First-principles data

At the r2SCAN+SOC level, neutral platinum on the aluminum site (Pt_Al) in AlPtCa in Pbcm, No. 57 (24 atoms per supercell) shows a density of states N(E) averaged over approximately EF ± 0.4 eV of 0.415 states/eV per atom. According to r2SCAN, the (110) face of GaNiSc2 in P4/mmm, No. 123 (thickness t = 9.1 Å) has a nearest-neighbor distance averaged over all atoms of 2.649 Å, a film thickness measured between the outermost atomic centers of 7.068 Å and a shortest interatomic contact of 2.495 Å. At the r2SCAN+D3(BJ) level, bromine on the tellurium site (Br_Te) in Ga4TeSe3 in Pmn21, No. 31 (substitution level 1/4) (remark: doubtful) shows an energy of substitution of 0.44 eV. According to r2SCAN, GaZn2Rh in P21/m, No. 11 has an E_form of -0.37 eV/atom. According to HSE06, a neutral hafnium monovacancy (V_Hf) (site 5 of 5) in ZrHf5C3N3 in P3m1, No. 156 (36-atom supercell, referenced to the pure elements) (remark: doubtful: it includes the strain energy of another functional's geometry) has a defect formation enthalpy ΔHf of 2.90 eV. According to HSE06, P substituting for O (site 1 of 3) in Al2O3 in P21/c (8.33% P) has a theoretical HOMO-LUMO energy gap ΔEHL of 0.000 eV. According to BLYP, iridium on the platinum site (Ir_Pt) (next to 12 Pt) in Pt4Rh in R-3m, No. 166 (substitution level 1/28) (remark: doubtful: it includes the strain energy of another functional's geometry) has an energy of substitution of 0.29 eV. According to HSE06, the (110) face of GaNi2La2 in Cmmm, No. 65 (thickness t = 11.3 Å) has a work function Φ of 2.41 eV. At the PET-OMAD-S (machine-learned potential) level, MgRbCsI4 in I4mm, No. 107 shows a polycrystalline shear wave velocity of 0.995 km s⁻¹ and a Debye temperature ΘD from the average sound velocity of 94.76 K. At the vdW-DF level, Y4Sc3 in I4/mmm (remark: doubtful: it includes the strain energy of another functional's geometry) shows an E_form of 0.08 eV/atom. According to r2SCAN, the (11-20) face of Ni5Co in P-6m2, No. 187 (thickness t = 7.3 Å) has a density of states N(E) averaged over approximately EF ± 0.2 eV of 0.950 states/eV per atom, a spin polarisation near the Fermi level of -73.17 % and a largest on-site spin moment of 2.174 μB. At the TASK level, the (010) face of Nb3CN2 in P21, No. 4 (thickness t = 15.6 Å) shows a work function Φ of 3.02 eV.